Simulation summary

According to r2SCAN, BaCdOS (space group Cmcm) has an energy of formation of -1.84 eV/atom.

At the HSEsol level, the gallium sulfide GaS (space group R-3m) shows an energy of formation of -0.76 eV/atom. Experiment gives GaS (P63/mmc) a formation enthalpy of -196 kJ/mol.